Calculated properties

Ni5GeAs2 (Immm), (001) surface, 16.8 Å film; DFT (LDA) (remark: doubtful: it includes the strain energy of another functional's geometry); surface energy per unit area 1.45 J/m2